[r2SCAN+rVV10] NbBr5 [P-1]: average phonon frequency of the Nb atoms = 186 1/cm, average phonon frequency of the Br atoms = 113 1/cm
[r2SCAN] Ba₂CuF₆ [Cmce]: average phonon frequency of the Ba atoms = 102 1/cm, average phonon frequency of the Cu atoms = 220 1/cm, average phonon frequency of the F atoms = 245 1/cm
[r2SCAN+rVV10] Gd2SnI2 [P-3m1]: phonon band center = 93 1/cm, Debye characteristic temperature from the first moment of the phonon spectrum = 178 K, maximum phonon gap width Δω_max = 0 1/cm, zero-point energy correction = 17.3 meV per atom, specific heat capacity at constant volume cV (T = 298 K) = 0.178 J/(g K)
[r2SCAN] Sm₂Ta₂O₇Cl₂ [C2/m]: average phonon frequency of the Sm atoms = 134 1/cm, average phonon frequency of the Ta atoms = 188 1/cm, average phonon frequency of the O atoms = 440 1/cm, average phonon frequency of the Cl atoms = 195 1/cm
[r2SCAN] calcium copper arsenate hydroxide (CaCu(AsO₄)(OH)) [P2₁2₁2₁]: average phonon frequency of the Ca atoms = 199 1/cm, average phonon frequency of the Cu atoms = 204 1/cm, average phonon frequency of the H atoms = 1692 1/cm, average phonon frequency of the As atoms = 325 1/cm, average phonon frequency of the O atoms = 450 1/cm
[r2SCAN] Ca3Ge(SO4)2(OH)6·3H2O [P63/mmc]: average phonon frequency of the Ca atoms = 208 1/cm, average phonon frequency of the Ge atoms = 278 1/cm, average phonon frequency of the H atoms = 1694 1/cm, average phonon frequency of the S atoms = 689 1/cm, average phonon frequency of the O atoms = 462 1/cm
[r2SCAN+rVV10] Ge(BF₄)₂ [C2]: average phonon frequency of the Ge atoms = 133 1/cm, average phonon frequency of the B atoms = 883 1/cm, average phonon frequency of the F atoms = 355 1/cm
[r2SCAN+U] Ba4CoRe2O12 [R-3m]: average phonon frequency of the Ba atoms = 104 1/cm, average phonon frequency of the Co atoms = 188 1/cm, average phonon frequency of the Re atoms = 201 1/cm, average phonon frequency of the O atoms = 416 1/cm
[r2SCAN+U] iron(II) orthogermanate (Fe₂GeO₄) [I4₁/a]: average phonon frequency of the Fe atoms = 210 1/cm, average phonon frequency of the Ge atoms = 292 1/cm, average phonon frequency of the O atoms = 448 1/cm
[r2SCAN] β-calcium pentafluoroaluminate: average phonon frequency of the Ca atoms = 237 1/cm, average phonon frequency of the Al atoms = 459 1/cm, average phonon frequency of the F atoms = 315 1/cm
[r2SCAN] MgZnSi2O6 [C2/c]: average phonon frequency of the Mg atoms = 315 1/cm, average phonon frequency of the Zn atoms = 190 1/cm, average phonon frequency of the Si atoms = 594 1/cm, average phonon frequency of the O atoms = 520 1/cm
[r2SCAN] BeSnAsP [I2₁2₁2₁]: average phonon frequency of the Be atoms = 469 1/cm, average phonon frequency of the Sn atoms = 142 1/cm, average phonon frequency of the As atoms = 179 1/cm, average phonon frequency of the P atoms = 291 1/cm